DFT results

* intermetallic Ni2AuAgSn4 (#12), (010) surface, slab thickness = 6.1 Å: r2SCAN E_surf 0.99 J/m^2
* C3NbSi2 (#8), substitutional boron impurity at the carbon site (BC) (next to 2 Nb and 2 Si), 1 of 15 replaced: PBEsol substitution energy 0.59 eV
* CsRbPtC2 (P3m1), neutral Cs vacancy, 30-atom cell, from the pure elements: r2SCAN+rVV10 defect formation energy 2.22 eV
* Mg4Ga2N (magnesium gallium nitride) (#141), neutral interstitial nitrogen (N_{i}), 28-atom simulation cell, with respect to the elemental phases: revTPSS (remark: doubtful: it includes the strain energy of another functional's geometry) defect formation energy -0.28 eV
* rhombohedral CNi3, substitutional bromine impurity at the carbon site (BrC), 1 of 8 replaced: r2SCAN substitution energy 3.84 eV
* In2Ga2PSb3 (P3m1), (11-20) surface, 6.5 Å film: PBEsol ionization potential 4.99 eV
* intermetallic Hf2Fe3Sn (#194), (10-10) surface, slab thickness = 4.4 Å: r2SCAN theoretical band gap E_g 0.00 eV
* Sn2HfF8, Pb substituting for Sn in a sheet, 1 in 8: HISS (remark: doubtful) electron affinity χ 1.28 eV
* BaIrIn4 (Pmma), Ga substituting for In (next to 2 Ir), 1 in 16: r2SCAN unit-cell parameter a 8.580 Å, length of lattice vector b 4.447 Å, c-axis lattice parameter 7.976 Å, average distance from the dopant site to its 2 nearest neighbors 2.404 Å, relative variation of the volume per atom -1.202 %
* intermetallic CoCu2Al2 (#107), (110) surface, slab thickness = 6.3 Å: PBEsol (remark: doubtful) spin polarisation near the Fermi level -28.93 %
* VMo2TaS8 (vanadium molybdenum tantalum sulfide) (#25), neutral molybdenum vacancy defect (Va_{Mo}) (site 2 of 2), 24 atoms/cell: r2SCAN+rVV10 (remark: doubtful: the cell, or its vacuum, may be too small for this result) DOS within ~0.4 eV of E_F 0.359 states/eV per atom
* Nb5Pt4Cu (P4/mmm), neutral Nb-on-Pt antisite (site 1 of 2), 40-atom cell: optB88-vdW DOS within ~0.4 eV of E_F 0.818 states/eV per atom
* L12 MnNi3 (#221), (311) surface, slab thickness = 6.3 Å: PBEsol work function 4.56 eV
* V2AlN (vanadium aluminum nitride) (#194), (11-20) surface, slab thickness = 4.3 Å: HSE06 work function 3.89 eV
* CdHg2ZnS4 (cadmium mercury zinc sulfide) (#156), substitutional antimony impurity at the cadmium site (SbCd), 1 of 4 replaced: PET-MAD-S 1.6+D3(BJ) (machine-learned potential) substitution energy 2.43 eV
* Ti3C2Si (P63/mmc), Hf substituting for Ti (3-fold site), 1 in 24: r2SCAN unit-cell parameter a 3.078 Å, c-axis lattice parameter 17.72 Å, average distance from the dopant site to its 3 nearest neighbors 2.191 Å, relative variation of the volume per atom 0.923 %
* Ga3Al4As7 (R3), neutral As-on-Al antisite (site 2 of 2), 28-atom cell, from the pure elements: MS0 (remark: doubtful: it includes the strain energy of another functional's geometry) defect formation energy 2.83 eV
* Ti6IrPd (Pm-3), Co substituting for Ir, 1 in 4: r2SCAN DOS within ~0.4 eV of E_F 1.302 states/eV per atom
* Ta5NbN3 (tantalum niobium nitride) (#146): PBEsol+DMFT maximum long-time d-shell magnetic moment in the paramagnetic phase 0.073 μ_B, maximum equal-time d-shell moment 1.681 μ_B
* intermetallic CrIr2Rh (#40), (100) surface, slab thickness = 8.5 Å: LDA (remark: doubtful) work function 5.62 eV
* intermetallic RuNiCu2 (#160), (11-20) surface, slab thickness = 7.7 Å: SOGGA (remark: doubtful: it includes the strain energy of another functional's geometry) E_surf 2.57 J/m^2
* Sc2Se3 (scandium selenide) (#15), substitutional lead impurity at the scandium site (PbSc) (site 1 of 2), 1 of 12 replaced: r2SCAN+rVV10 (remark: doubtful: it includes the strain energy of another functional's geometry) substitution energy 4.85 eV
* BaCu2P2 (barium copper phosphide) (#129), neutral barium vacancy defect (VBa), 30 atoms/cell: r2SCAN DOS within ~0.4 eV of E_F 0.415 states/eV per atom
* NiAs-type AlAs: OFR2 DOS within ~0.4 eV of E_F 0.212 states/eV per atom